First-principles data

| Formula | System | Functional | Remark | Result |
|---|---|---|---|---|
| N3≡Si• dangling bond near the Si3N4/Al0.25Ga0.75N polar-face interfaces | 5.1 Å inside the a-Si3N4 layer, measured from interface 2 with the N-face (000-1) of Al0.25Ga0.75N | r²SCAN | one site in one model; the same calculation in HSE06 missed its lab check | E(+1/0) − EV, with EV of Al0.25Ga0.75N 1.22 eV |
| oxygen vacancy near the interface of (0001)-oriented Al0.25Ga0.75N with Al2O3 | N-face (000-1) Al0.25Ga0.75N/a-Al2O3 interface 2, site 3.2 Å into the Al2O3, bonded to 3 Al | TASK | one site in one model; includes a wider rearrangement of the stack; not converged with the cell's size; a lower structure may be missing; the same calculation in HSE06 missed its lab check | E(+2/+1) − EV, with EV of Al0.25Ga0.75N 2.31 eV |